PBEsol gives triclinic MgMn2NbO6 (space group P1) a reciprocal of the direction-averaged inverse hole effective mass of 3.045 m_0, an isotropic shear modulus μ (Hill approximation) of 62.81 GPa, a Hill-averaged Young's modulus of 165.1 GPa, a maximum local spin moment of 3.879 μ_B, a Poisson's ratio ν_H in the Hill approximation of 0.314 and a longitudinal sound velocity v_l (polycrystalline) of 6.786 km/s. r2SCAN predicts that tetragonal AgFe3Ti8 (space group P4/mmm) has an elastic stiffness coefficient c33 of 218.1 GPa, an elastic stiffness coefficient c44 of 72.94 GPa, a Poisson's ratio ν_H in the Hill approximation of 0.287, a longitudinal sound velocity v_l (polycrystalline) of 6.300 km/s, a transverse sound velocity v_t of the polycrystalline aggregate of 3.445 km/s and a Debye temperature derived from elastic moduli of 465.6 K.